Calculated properties

gas-phase EI fragmentation pathway HC₃N + e⁻ → [C₂H]⁺ + CN + 2e⁻, parent molecule: cyanoacetylene
functional: PBE0-D3(BJ)//ωB97X-D3(BJ)
thermochemical threshold energy at 0 K: 18.24 eV

AlSb in F-43m, Te on Sb's site at the intrinsic stacking fault on (111), charge +1
functional: HSE06 on r2SCAN geometries (VASP)
remark: not checked against measurements; uncertain by about 0.005 eV from the potential step across the fault
segregation energy (on the site nearest the fault plane, negative if bound, from the side of the polar fault on which the guest's energy is lower): -0.006 eV

polar orthorhombic Hf₀.₅Zr₀.₅O₂ (space group 29) with cation-site Zn at 3.12% and compensating O vacancies on 1.56% of the O sublattice, (001) film at -2% biaxial strain, one quasi-random Zr16Hf15ZnO63 cell
functional: r2SCAN+rVV10
density: 8.288 g/cm³
effective polar phonon frequency: 316 cm-1

an isolated pair of neutral Cl and Pt atoms, lowest electronic state found, spin-unrestricted
functional: scalar-relativistic r2SCAN
net number of unpaired spins (0.7 Å apart): 1
net number of unpaired spins (0.8 Å apart): 1
net number of unpaired spins (0.9 Å apart): 1
net number of unpaired spins (1 Å apart): 1
net number of unpaired spins (1.1 Å apart): 1
net number of unpaired spins (1.2 Å apart): 1

bond-breaking step MoO₂F₂* → MoO₂F* + F* on boron-precovered molybdenum (110), 23.2 B nm⁻², 1.12 nm² cell
functional: harmonic transition-state theory on RPBE//rev-vdW-DF2
remark: may be too fast, as any rise to the separated fragments isn't counted
log10 of the reaction probability per collision from the gas (300 °C): -10.1

Ti in P63/mmc, O trapped at a vacancy, vacancies in equilibrium, under 1 bar each of H2O and H2, if no compound forms
functional: RPBE on rescaled r2SCAN geometries
remark: not checked against measurements; a site further from the vacancy may bind it more; beyond the dilute limit, so only a formal value
log10 of the solubility in O atoms per host atom (100 °C): 10.5
log10 of the solubility in O atoms per host atom (400 °C): 5.2
log10 of the solubility in O atoms per host atom (800 °C): 2.9

ZrI₄ in C2/c
functional: r2SCAN+rVV10//rev-vdW-DF2
remark: not checked against measurements; has imaginary modes
harmonic enthalpy of formation at 298 K (from solid Zr and I2 gas at 1 bar): -1.370 eV/atom

gas-phase reaction HCl + Si(NH2)(OSiH3)3 → NH3 + SiCl(OSiH3)3, second reactant: a molecular model of an amino group on oxide; surface modeled: silicon oxynitride
functional: r2SCAN-D4//ωB97X-D3(BJ)
remark: not checked against measurements
activation enthalpy at 298 K (from separated reactants, singlet path): -0.7 kJ/mol

β-Si₃N₄, nitrogen self-interstitial (Nᵢ), in its lowest form at each charge
functional: DD-r2SCAN
remark: not checked against measurements
lowest principal value of the elastic dipole (positive if it expands the crystal) (charge +1, Fermi level at the valence band top): 9.6 eV
middle principal value of the elastic dipole (positive if it expands the crystal) (charge +1, Fermi level at the valence band top): 18.5 eV
highest principal value of the elastic dipole (positive if it expands the crystal) (charge +1, Fermi level at the valence band top): 29.3 eV

AlN (wurtzite), Gd content 16.7% of cation sites, (0001) film at 0% biaxial strain, one quasi-random Al40Gd8N48 cell, single domain
functional: r2SCAN meta-GGA
remark: not checked against measurements
elastic constant C11: 312 GPa
elastic constant C12: 134 GPa
elastic constant C13: 113 GPa
elastic constant C33: 301 GPa
elastic constant C44: 92 GPa

surface reaction BHOC(CH₃)(CHC(CH₃)(O))_ads → acac_ads + BH_ads on Rh(211), acac: acetylacetonate
functional: harmonic transition-state theory on rev-vdW-DF2
remark: this method missed its lab check on barriers; further bonds break past the saddle
log10 of the backward rate constant in s⁻¹ (300 °C, per site at unit coverages): 6.8

Bi-substituted Si₃Ge (P-4m2, 6.25% of Ge atoms replaced, dopant density 7.5×10²⁰ cm⁻³), ordered alloy, periodic array of neutral dopants, at the undoped r2SCAN lattice, no spin-orbit coupling
functional: LAK on r2SCAN geometries
remark: not checked against measurements
shift of the valence band edge on doping (aligned at the host's cores): -0.024 eV
spectral weight kept by the valence band edge: 99 %
share of the valence band edge on Bi: 2.8 %
shift of the conduction band edge on doping (aligned at the host's cores): -0.223 eV
spectral weight kept by the conduction band edge: 85 %
share of the conduction band edge on Bi: 9.2 %

free-standing (01-11) film of 6 cation layers cut from hexagonal (P-3m1) La2O3, indexed on a 3.9 × 3.9 × 6.1 Å cell, 2×1 cell, with 5 HF taken up on each face per 55 Å² cell
functional: r2SCAN+rVV10
remark: not checked against measurements
change from the bulk in the spacing between cation layers 1 and 2 (counted from the surface, mean of both faces): 8.0 %
change from the bulk in the spacing between cation layers 2 and 3 (counted from the surface, mean of both faces): 4.0 %
change from the bulk in the spacing between cation layers 3 and 4 (counted from the surface, mean of both faces): -0.4 %

amorphous phase of In-Ga-Zn-O with 1:1:2 cation stoichiometry, O atom (bonded to 2 In and 2 Zn at 2.03 to 2.11 Å), defect-free, quenched sample 1
functional: r2SCAN meta-GGA
remark: such values missed their lab check; a learned potential made the glass
quadrupole coupling C_Q of ¹⁷O: -2.06 MHz
field-gradient asymmetry η: 0.19

free pair of neutral manganese and palladium atoms, lowest electronic state found, head-on collision, by centre-of-mass energy
functional: scalar-relativistic LDA
remark: not checked against measurements
distance of closest approach (at 1000 eV): 0.600 Å
distance of closest approach (at 3000 eV): 0.422 Å

SiO2 on Si(001) (model 2), O atom (bonded to 2 Si at 1.61 to 1.62 Å with an angle of 136°; 2.1 Å from the defect's centre; 0.3 Å into the Si from the interface) at a regular Si-Si bond with added Cl (charge +1; 1.5 Å into the Si from the interface) in a stack
functional: HSE06 ΔSCF
remark: atoms' shifts narrowly missed their lab check; one small model of the interface; the named bond stays whole, and another breaks
core-level O 1s binding-energy shift (relative to the same atom without the defect): 0.65 eV